When the elementary step *N2H4 → 2 *NH2 on Mo(110) in the presence of 1.7 preadsorbed C6H6 species per nm² (1.75 nm² cell) is calculated with optB88-vdW//rev-vdW-DF2 (remark: the same calculation in rev-vdW-DF2 missed its lab check on clean surfaces' barriers), the activation barrier from the adsorbed reactant is 0.17 eV and the reverse activation barrier from the separately adsorbed products is 3.05 eV. When the reaction Zr(CH3)2Cp2* → Zr(cyclo[CCHCHCHCH])(CH3)2(Cp)* + H* on Al-terminated D023-ZrAl3(110) is calculated with RPBE//rev-vdW-DF2 (remark: the reactant is unbound in this method, so this means little), the activation barrier from the adsorbed reactant is 1.13 eV. When splitting of CCHCC(O)CH2CH2CC* into co-products CCCH2CH2CO* and CCHC* on the (100) face of iridium is calculated with RPBE//rev-vdW-DF2, the activation barrier from the adsorbed reactant is 1.01 eV. We ran r2SCAN+rVV10//rev-vdW-DF2 on the reaction Cu(Cp)* → Cu(cyclo[CCHCHCHCH])* + H* on Al/Cu-terminated θ-CuAl2(101) (remark: the same calculation in rev-vdW-DF2 missed its lab check) and found that its activation barrier from the adsorbed reactant is 1.47 eV.